Computed values

Q: What does r²SCAN give for hexagonal Sr3PdAl3Si2 (space group P-62m, hexagonal)?
A: The imaginary part of the interband dielectric function at 0.5 eV is 12, the imaginary part of the interband dielectric function at 0.75 eV is 21, the imaginary part of the interband dielectric function at 1 eV is 30, the imaginary part of the interband dielectric function at 1.25 eV is 28, the imaginary part of the interband dielectric function at 1.5 eV is 19 and the imaginary part of the interband dielectric function at 2 eV is 25.